Mn2Fe2CoNi (P4mm, tetragonal), m/n superlattice, m = 1, n = 1 / PET-OMat-S (machine-learned potential) / compression modulus: 101 GPa
Cd3HgSeSTe2 (P3m1, trigonal), m/n superlattice, m = 2, n = 2 / LDA / V/N: 30 Å^3/atom
Ga3AlP2As2 (Cm) / PBEsol (remark: doubtful: it includes the strain energy of another functional's geometry) / formation energy: -0.4 eV/atom
Na2Sb2S3Te (Cm, monoclinic) / PET-OMat-S (machine-learned potential) / maximum phonon frequency at Γ (simulation cell): 284.8 1/cm
CuAlO2 (P3m1, trigonal) / MACE-MPA-0 (machine-learned potential) / formation energy: -1.8 eV/atom
NbC (P-6m2, hexagonal) / PBEsol / density of states within about 0.4 eV of the Fermi energy: 0.758 states/eV per atom
Al2SeS, 2D sheet, bilayer, parallel stacking, Se over Al / PBE+D3(BJ) / interlayer binding energy of the bilayer: 0.272 J m-2
α-WO3 (P4/nmm, tetragonal) / PBEsol (remark: doubtful) / harmonic average of the effective mass of holes over crystal directions: 1.641 m_0
CoI2, 2D sheet, bilayer, one layer rotated by 180°, I over deeper-lying I / rev-vdW-DF2 / unit cell dimension a: 3.834 Å / mean nearest-neighbour distance: 2.648 Å / thickness between the outermost atoms: 9.205 Å / spacing d between monolayer centers in the bilayer: 6.294 Å
K2SeBr3Cl3 (R3m), 1 + 1 superlattice / SCAN (remark: doubtful) / harmonic average of the effective mass of holes over crystal directions: 1.408 m_0
MoWB8 (Pmmn, orthorhombic), m/n superlattice, m = 2, n = 2 / PBEsol / formation energy: -0.2 eV/atom
FeCoPt4Ni2 (Pmmm), 2 + 2 superlattice / PET-OMat-S (machine-learned potential) / formation energy: -0.2 eV/atom
InGaSTe, 2D sheet, bilayer, 180° twist, S on top of Ga / r²SCAN+D3(BJ)-ATM / theoretical minimum vertical band gap: 1.468 eV
Cd2MnNiO4 (P3m1, trigonal), m/n superlattice, m = 2, n = 2 / MACE-MPA-0 (machine-learned potential) (remark: not the ground state) / V/N: 15 Å^3/atom
Al2SbAs (P-4m2, tetragonal), m/n superlattice, m = 1, n = 1 / PET-OMAD-S (machine-learned potential) / compression modulus: 58 GPa
SnS2, 2D sheet, bilayer, 180° twist, S on top of Sn / HSEsol / theoretical minimum vertical band gap: 2.429 eV